DFT results

Ni$_5$Al$_4$Ru (No. 156)
functional: HSE06
computed band gap: 0.0 eV

Mg4CdZnS6 (P2/m), at 2 GPa
functional: r2SCAN
electron effective mass: 0.33 electron masses

WNi3 (P63/mmc)
functional: r2SCAN
remark: doubtful: two programs disagree under PBEsol
refractive index at 589 nm: 5.195

PtNi2CuGa4 (P4mm)
functional: r2SCAN
density: 10.46 g/cm³
mean distance to the nearest neighbour: 2.542 Å
lattice constant a: 2.991 Å
lattice constant c: 11.63 Å
mean distance from the Ga site to its first shell of neighbours: 2.728 Å

Cu$_{21}$RhIr$_2$ (No. 10)
functional: r2SCAN
density: 10.63 g/cm³
mean distance to the nearest neighbour: 2.513 Å
lattice constant a: 4.422 Å
lattice constant b: 10.30 Å
lattice constant c: 6.248 Å
β of the conventional cell: 90.25 °

CoRu$_4$Zr$_5$ (No. 123), at 6 GPa
functional: PBEsol
remark: doubtful
density of states within about 0.2 eV of the Fermi level: 0.453 states/eV per atom

In$_2$V$_3$TiC$_2$ (No. 156)
functional: r2SCAN
volume: 14 Å³ per atom

ZrCrAs (Pnma)
functional: LDA
magnetic moment: 0.0 μB per atom